Simulation summary

| Formula | Case | Theory | Bader net charge on the adsorbed molecule or its fragments [e] | Vacuum level shift upon adsorption [eV] |
|---|---|---|---|---|
| W(NtBu)2(NMe2)2 adsorbed on a free monolayer of WSe2 | coverage 0.66 per nm², intact | r2SCAN+rVV10 | -0.02 | -0.19 |